- tetragonal SrZn2Ge2 (space group #139), [100] axis strained uniaxially by +2%: SevenNet-l3i5 (machine-learned potential) mean atomic volume 21.3 Å³/atom
- rhombohedral HgB2TiO6 (space group #148), (0001) plane strained biaxially by -0.75%: MACE-MPA-0 (machine-learned potential) mean atomic volume 10.8 Å³/atom